Calculated properties

Te2Se in P63mc; r²SCAN+D3(BJ); computed smallest direct gap: 0.667 eV
Ag14GaGe in No. 38, neutral O interstitial, 32 atoms/cell; DFT (r2SCAN); maximum host-atom displacement: 0.483 angstrom
LaAg2Zn, (11-20) film, ~11 Å thick, indexed on the ordered crystal's axes, outermost Ag replaced by Cu; BEEF-vdW; density of states within about 0.2 eV of the Fermi energy: 0.792 states/eV per atom
half-Heusler TiRhSb(110) surface, thickness t = 8.6 Å; BEEF-vdW; surface energy: 1.51 J/m2
SrPtIn in P213, (001) surface, 3.5 Å film; hybrid DFT (HSE06) (remark: doubtful: it includes the strain energy of another functional's geometry); surface energy: 0.77 J/m2
FePt4Zn(101) surface in No. 123, thickness t = 10.6 Å; hybrid DFT (HSE06); computed electronic band gap: 0.00 eV
RbLi2YCl6(11-20) surface in No. 148, thickness t = 13.0 Å; rev-vdW-DF2; ionization potential (IP): 7.38 eV
Na2PdSe2(100) surface in No. 36, thickness t = 5.5 Å; MACE-MPA-0 (machine-learned potential); surface energy: 0.73 J/m2
Au6AgSn5 in No. 6, neutral missing Sn atom (site 1 of 5), 24 atoms/cell; hybrid DFT (HSE06); density of states within about 0.4 eV of the Fermi energy: 0.318 states/eV per atom
CePdSb in No. 194; DFT (r2SCAN); net spin moment: 0.34 μ_B/atom; vs lab value: CePdSb (hexagonal): saturation moment per atom 0.4 μB (4.2 K, magnetization isotherm)
CmPd3, (111) film, about 7 Å thick, with Pb for the outermost Cm; DFT-LDA; vacuum work function: 4.79 eV
ordered Mg0.25Cd0.5Hg0.25Te in No. 38, neutral missing Mg atom, 32-atom supercell, elemental reference states; DFT-LDA (remark: doubtful: it includes the strain energy of another functional's geometry); E_f: 3.56 eV
K2Ni3Se4 in No. 70; HISS; computed smallest direct gap: 2.341 eV
FrYO2 in P63/mmc, (11-20) surface, 5.3 Å film; DFT (r2SCAN); mean NN distance: 2.377 angstrom; film thickness (nucleus to nucleus): 5.143 angstrom; minimum interatomic distance: 2.164 angstrom
SnPtS3Te in Cm, Bi substituting for Te (site 1 of 2), 1 in 4; rVV10; substitution energy: 0.24 eV
NbWMo14 in No. 123, neutral H interstitial, 32 atoms/cell; r²SCAN+SOC; density of states within about 0.4 eV of the Fermi energy: 0.550 states/eV per atom